DFT results

Within LAK on r2SCAN+rVV10 geometries, 2H-phase WS₂ (P63/mmc) with 1% I-for-S substitution (dopant concentration 3.7×10²⁰ cm⁻³) (ordered uncharged dopants in a bulk layered crystal, r2SCAN+rVV10-optimized lattice of the undoped material, spin-orbit effects ignored) (remark: not checked against measurements; its carriers are neither clearly free nor bound) is found to have an energy shift of the top of the valence band on doping, with the cores of the host atoms lined up of -0.012 eV, a spectral weight retained by the valence band edge of 99 %, an I character of the VBM of 0.1 % and an energy of the minority-spin valence band edge relative to the majority-spin edge of 0.013 eV.
Within PBE0-D3(BJ)/SMD//B3LYP-D4, the aqueous reaction of H₂SO₅ with Ge(GeH₃)₂(OH)-GeH₃ (a model cluster for germanium) that oxidizes the Ge–Ge bond (1 mol dm⁻³ preassociated etchant, 3 further water molecules treated explicitly, oxidation in one elementary step) (remark: this method missed its lab check; B3LYP-D4 and ωB97M-V disagree, so the saddle may be misplaced; ωB97M-V's barriers for Ge and SiGe are far above those from measured etch rates) is found to have a largest free energy barrier at 25 °C measured from the reactants or any preceding minimum of 84.5 kJ/mol and a decadic logarithm of the Eyring–Polanyi rate per bond in s⁻¹ at 25 °C with the pre-formed etchant complex at 1 mol dm⁻³ of -2.0.
Within r2SCAN on HSE06 geometries, a phosphorus–hydrogen defect pair (P_Si–Hᵢ) in zircon-type hafnium(IV) silicate (charge -1, spin 1/2, about C1 symmetry, nucleus: O with 1 Si at 1.63 Å and 2 Hf at 2.12 to 2.27 Å, 3.17 Å from the atom with the most spin) (remark: this charge is never the stable one; in a test radical the isotropic part was over 25% off the all-electron value) is found to have an isotropic ¹⁷O hyperfine constant A_iso of -20.2 MHz and a ¹⁷O dipolar hyperfine coupling T (A∥ = a_iso + 2T) of -3.35 MHz.
Within LC-ωPBE-D3(BJ)/SMD//B3LYP-D4, the aqueous reaction HCl + Ge(OH)(SiH3)3 → H2O + GeCl(SiH3)3 (undissociated molecules at 1 mol/L in pure water, no explicit solvent) (remark: checked against only a few measurements) is found to have a Δ_rG(25 °C) of -60.7 kJ/mol.
The band of the bend of OH bonded to Si (mixed with the Si-O stretch of OH bonded to Si; motion of the slab's own bonds; 2 modes per cell) at the reacting site before the step O-H* + HfBr4 → O-HfBr3* + HBr on (101)-oriented alpha-cristobalite SiO₂ with 4.9 Q3 Si-OH surface sites per nm² (1.6 nm² surface cell) was studied in r2SCAN+rVV10 (remark: such values missed their lab check in r2SCAN+rVV10), where its ω_harm (intensity-weighted mean) equals 983 cm^-1.
A lithium–hydrogen defect pair (Li_Al–Hᵢ) in w-aluminium nitride (charge +1, spin 1, about Cs symmetry, nucleus: Li with 4 N at 1.90 to 2.16 Å, 1 H at 1.91 Å and 3 Al at 2.50 to 2.54 Å, part of the defect, 2.03 Å from the atom with the most spin) was studied in r2SCAN on HSE06 geometries (remark: the ground state is unsure), where its contact hyperfine coupling to the lithium-7 nucleus equals 2.44 MHz, its anisotropic ⁷Li hyperfine constant b (A∥ = a + 2b) equals 2.15 MHz, its ⁷Li quadrupole coupling constant (QCC) equals 0.24 MHz and its net unpaired spin inside the atomic Voronoi polyhedron equals 0.076 electrons.
An O atom (of a hydroxyl; neighbours Ga at 2.08 Å (which has 5 O), Ga at 2.12 Å (5 O), In at 2.28 Å (3 O); H at 0.974 Å; 0.97 Å from the defect) at interstitial H (charge -1; as a hydroxyl; nearest metals Ga at 2.4 Å, Ga at 2.5 Å, In at 2.5 Å, Ga at 3.3 Å and Ga at 3.5 Å) in amorphous In-Ga-Zn oxide (In:Ga:Zn = 1:4:1) was studied in HSE06 ΔSCF on r2SCAN geometries (remark: a learned potential made the glass; the structure isn't a minimum in HSE06; metals trap two of the electrons, and in HSE06 such forms are almost never as stable as charge +1; includes a lasting rearrangement of the glass; without the cell's charged background, about 0.2 eV higher per unit of positive charge), where its oxygen 1s core-level binding energy minus its mean value in the film without defects equals 1.33 eV.
Within ωB97X-D3(BJ), the transition state of the gas-phase protolysis NbH3Cp2 + HCl → NbH2Cp2Cl + H2 (singlet pathway) is found to have a magnitude of the imaginary wavenumber of 486 cm^-1, a length of the additional Nb-H bond between the two reactants of 2.54 angstrom, a Mayer bond order of the additional Nb–H bond between the two reactants of 0.15 and a Σq_Hirshfeld (atoms of reactant 1) of 0.52 e.
polar orthorhombic (Pca21) ZrO2 with Ge on 6.25% of the cation sites and Ti on 6.25% of the cation sites (stress-free, one quasi-random Zr28Ge2Ti2O64 cell) was studied in r2SCAN+rVV10 (remark: the polar phase is strongly distorted), where its cell volume normalised by the number of cation sites equals 33.82 Å³ and its avg. polar displacement of anions vs. ideal fluorite lattice sites equals 0.164 angstrom.
A carbon–vacancy defect pair (C_N–V_B) in boron nitride (No. 216) (charge -1, nearly C3v symmetry, atom: the defect's C, with 3 B as neighbours) was studied in r2SCAN meta-GGA, where its ω_E (stiffest axis, all other atoms clamped) equals 995 cm^-1, its Einstein wavenumber along the intermediate principal axis (all other atoms fixed) equals 968 cm^-1 and its single-atom vibrational frequency in the softest direction with all other atoms frozen equals 583 cm^-1.
An aluminum–hydrogen defect pair (Al_Ti–Hᵢ) in rutile (titanium(IV) oxide) (charge 0, C1 symmetry, local vibrational mode: the highest of 2, mainly a stretch of O-H) was studied in RPBE at r2SCAN's lattice (remark: the perfect host has unstable modes in r2SCAN), where its harmonic wavenumber ν̃ equals 3469 cm^-1.
A freestanding 0.97-nm-diameter nanowire oriented along the [10-10] direction of tantalum disilicide (No. 180) (42 atoms per unit cell, composition Ta₁₄Si₂₈) was studied in r2SCAN meta-GGA (remark: this method missed its lab check on elements' work functions; partly reconstructed from the ideal cut), where its work function equals 4.38 eV.
the formation of NH₂NH* and H* from N₂H₄* on the Ir(211) slab with EtCp preadsorbed at a surface density of 1.6 nm⁻² (supercell area of 1.82 nm²) was studied in optB88-vdW//rev-vdW-DF2 (remark: the same calculation in rev-vdW-DF2 missed its lab check on clean surfaces' barriers), where its activation barrier relative to the adsorbed reactant equals 0.61 eV and its E_a,rev (from separately adsorbed products) equals 1.30 eV.
Within RPBE, In diffusion in the Rh bulk (remark: the same calculation in r2SCAN missed its lab check) is found to have a Q_d, including any defect formation of 3.17 eV.
The reaction O-ZrCl3* + H2O → O-ZrCl2(OH)* + HCl (co-reactant's ligand exchange; following O-H* + ZrCl4 → O-ZrCl3* + HCl; the grafted Zr is bonded to two O and one OH of the surface) on hydroxylated monoclinic HfO₂(-111) surface bearing 2.3 terminal OH and 2.3 bridging OH per nm² (cell area 1.31 nm²) was studied in HSE06-D3(BJ)//r2SCAN+rVV10 (remark: r2SCAN+rVV10 missed its lab check on barriers; a higher saddle may lie on the way; the barrier may be largely the molecule's release from another site), where its energy barrier relative to the adsorbed reactants equals 1.70 eV, its saddle-point energy relative to the reactant asymptote equals 0.28 eV, its reverse barrier from the adsorbed products equals 0.40 eV and its overall barrier E_b (biggest climb from any state to a downstream state, up to and including desorption) equals 1.87 eV.
K on Ga's site in zinc-blende GaP (F-43m) was studied in DD-RSH-CAM, where its d_min(K–P), q = 0 equals 2.78 angstrom, its potassium displacement from the lattice site in the 0 charge state equals 1.21 angstrom, its d_min(K–P), q = -1 equals 2.70 angstrom, its potassium displacement from the lattice site in the -1 charge state equals 1.05 angstrom, its d_min(K–P), q = -2 equals 2.71 angstrom and its potassium displacement from the lattice site in the -2 charge state equals 0.98 angstrom.
An N atom (bonded to 4 Si at 1.78 to 1.95 Å; 3.5 Å from the defect's centre; 3.5 Å into the amorphous Si3N4 from the interface at the metal face (0001) of Al0.25Ga0.75N) at an N vacancy (charge +3; 5.3 Å into the amorphous Si3N4 from the interface at the N face (000-1) of Al0.25Ga0.75N) in a stack of Si₃N₄/Al₀.₂₅Ga₀.₇₅N (polar faces) was studied in HSE06 ΔSCF (remark: atoms' shifts narrowly missed their lab check; one small model of the interface; includes a wider rearrangement of the stack; atoms move off their sites), where its ΔE_B(N 1s) relative to the same atom in the defect-free system equals 2.58 eV.
amorphous-phase Ru₄₈Mo₁₂N₄₀ (prepared by the melt-quenching technique) was studied in DFT (PBEsol) (remark: some light atoms bonded to each other; not fully relaxed; a learned potential made the glass), where its electronic DOS N(ε_F) per atom equals 0.62 states/(eV atom).
Within r2SCAN+rVV10, the band of the antisymmetric La-O stretch of O bonded to three La (one mode per cell) on fluorinated hexagonal La2O3(0001), with 15.0 F per nm² (1.2 nm² surface cell) (remark: one of several forms of this termination) is found to have a mean length of the bonds involved in the stretch of 2.340 angstrom, an interatomic force constant along the bond axis, from the Cartesian Hessian of 3.9 eV/Å² and a proportion of the band due to the named motion of 69 %.
Within r2SCAN with semicore states, an O atom (bonded to 1 In and 3 Ga at 1.87 to 2.41 Å) in a-In–Ga–Zn–O with cation ratio In:Ga:Zn = 1:2:1 (quenched structure 8, no defects) (remark: such values missed their lab check; a learned potential made the glass) is found to have a ¹⁷O quadrupole coupling C_Q (eQV_zz/h) of 3.63 MHz.
A fluorine–hafnium defect pair (F_O–Hf_Y) in cubic yttrium sesquioxide (No. 206) (charge -2, spin 1, on the Y site with 6 O at a mean 2.28 Å, about C1 symmetry, nucleus: Y with 6 O at 2.28 to 2.35 Å, 3.75 Å from the atom with the most spin) was studied in HSE06 hybrid DFT (remark: hardly checked against measurements for such a metal; the orbital term is left out, and may be large; the isotropic part lacks core polarization), where its isotropic part of the ⁸⁹Y hyperfine tensor equals -20.6 MHz and its ⁸⁹Y dipolar hyperfine coupling constant T (A∥ = A_iso + 2T) equals -1.05 MHz.
bromine transfer from SiBr₂Cl* to the Sc/Si-terminated ScSi(010) surface (c < a < b axis convention) to give SiBrCl* and Br* was studied in harmonic transition-state theory on r2SCAN+rVV10//rev-vdW-DF2 (remark: the same calculation in rev-vdW-DF2 missed its lab check on barriers; the saddle has no imaginary mode on a rigid slab; the barrier may be too low, as DFT didn't follow the whole path), where its log10(k_1/s⁻¹), forward step, T = 200 °C equals 12.1, its log10(k_1/s⁻¹), forward step, T = 300 °C equals 12.2, its log10(k_1/s⁻¹), forward step, T = 400 °C equals 12.2 and its base-10 logarithm of the per-site reverse rate constant in s⁻¹ at 300 °C and unit coverages equals 0.3.
Within r2SCAN+rVV10 with HSE06 band edges, a silicon interstitial defect (Siᵢ) in BiSbTe₃ (No. 10) (alloy with ordered site occupancies, growth conditions best suited to forming the defect, μ_Si − μ_Si(elemental) = -0.1 eV) (remark: an unsure finite-size correction; a lower state may be missing; not checked against measurements) is found to have an energy of formation for net charge +4 with the electron chemical potential at the VBM of 0.51 eV, an energy of formation for net charge +3 with the electron chemical potential at the VBM of 0.94 eV, an energy of formation for net charge +2 with the electron chemical potential at the VBM of 1.20 eV and a formation energy (E_F = E_g/2) of 1.72 eV.
A niobium atom occupying a silicon lattice site (Nb_Si) in zinc-blende SiGe (an ordered alloy, charge 0, spin 1/2, about D2d symmetry, nucleus: Si with 4 Ge at 2.39 to 2.40 Å, 3.97 Å from the atom with the most spin, mean of 8 alike) was studied in HSE06 hybrid DFT (remark: the isotropic part lacks core polarization), where its Fermi-contact hyperfine coupling a for silicon-29 equals -25.3 MHz and its b(²⁹Si) (A∥ = a + 2b) equals -1.10 MHz.
the Br adatom on H-terminated Si(111), each top Si atom bearing one H (at an adsorbate coverage of 0.87 per square nanometre) was studied in rev-vdW-DF2//r2SCAN+rVV10 (remark: not checked against measurements), where its E_ads (negative for stable adsorption) equals -1.04 eV and its adsorption energy referenced to half a gas-phase Br₂ molecule equals 0.20 eV.
A nitrogen–silicon defect pair (N_O–Si_Al) in theta-aluminum(III) oxide (charge +1, spin 1/2, on the Al site with 4 O at a mean 1.77 Å and the O site with 3 Al at a mean 1.79 Å, about C1 symmetry, nucleus: Al with 3 O at 1.74 to 1.78 Å and 1 N at 1.86 Å, 1.86 Å from the atom with the most spin) was studied in DD-PBE0 on HSE06 geometries (remark: the isotropic part lacks core polarization), where its a_iso(²⁷Al) equals -31.1 MHz and its ²⁷Al anisotropic hyperfine constant b (A∥ = a + 2b) equals -0.54 MHz.
Within rev-vdW-DF2, SiH2Cl adsorbed on Si-terminated NbSi2(10-12) precovered with 16.9 Nb per nm² (1.53 nm² cell) (remark: this method missed its lab check on clean surfaces; the surface itself rearranges; the layer rearranges into a lower form than its reference; an adsorbed state may be short-lived; the layer is metastable) is found to have an E_f [SiH₄(g)/HCl(g)/H₂(g) reference] of -2.96 eV and an E_ads − E_ads(clean surface), positive if weaker of -1.17 eV.
Sb on Zn's site in zinc-blende ZnSe (F-43m) (charge +1, no free-carrier scattering) was studied in r2SCAN + T-matrix and Boltzmann transport (remark: this method missed its lab check on dopants that give free carriers; the defect's scattering is probably a little low), where its lattice heat conductivity for 1 × 10¹⁷ defects per cubic centimetre at 300 K equals 18.1 W/m-K, its lattice thermal conductivity at 300 K for a defect concentration of 1 × 10¹⁸ cm⁻³ equals 17.6 W/m-K, its lattice thermal conductivity at 300 K for a defect concentration of 1 × 10¹⁹ cm⁻³ equals 15.1 W/m-K, its 300 K lattice thermal conductivity at a defect density of 1E20 cm-3 equals 9.48 W/m-K and its κ_L at 300 K with 1 × 10²¹ defects/cm³ equals 3.95 W/m-K.
Within r2SCAN meta-GGA, Zr substituting for Cu at the Σ5 (310)[001] symmetric tilt grain boundary in θ-CuAl2 (most stable site, one solute atom per 0.91 nm²) (remark: a lower, rearranged form isn't counted) is found to have a nearest Al neighbor distance of the Zr solute of 2.74 angstrom, a nearest Cu neighbor distance of the Zr solute of 2.78 angstrom, a net Bader charge of the Zr solute of 1.07 e and a Voronoi atomic volume of segregated Zr of 18.5 Å³.
Within r2SCAN meta-GGA, an ordered alloy with Si on 1 of 8 In sites in InP (F-43m) (neutral In7SiP8 cell of symmetry F-43m, in shear on (111) along [11-2], other stresses relaxed) is found to have a stored elastic energy under 1.4% shear deformation of 0.3 meV atom⁻¹, a stored elastic energy under 3.5% shear deformation of 1.6 meV atom⁻¹, a stored elastic energy under 7% shear deformation of 6.0 meV atom⁻¹, a stored elastic energy under 10.5% shear deformation of 12.5 meV atom⁻¹, a stored elastic energy under 14% shear deformation of 21.6 meV atom⁻¹ and a stored elastic energy under 17.5% shear deformation of 33.2 meV atom⁻¹.
Within r2SCAN-D4//ωB97X-D3(BJ), the gas-phase dissociation As(NEt2)2(OH) → As(NEt2)(OH) + NEt2 (remark: not checked against measurements) is found to have a BDE(0 K) of 2.23 eV.
Within LAK on r2SCAN geometries, an O atom (bonded to 2 In and 1 Ga; 3.91 Å from the defect) at interstitial H (charge +1; as a hydroxyl; nearest metals Ga at 2.4 Å, Ga at 2.7 Å, In at 2.8 Å, In at 2.8 Å and In at 2.8 Å) in amorphous In-Ga oxide (In:Ga = 1:1) (remark: such values missed their lab check; a learned potential made the glass) is found to have a ¹⁷O quadrupole coupling C_Q (eQV_zz/h) of 4.11 MHz.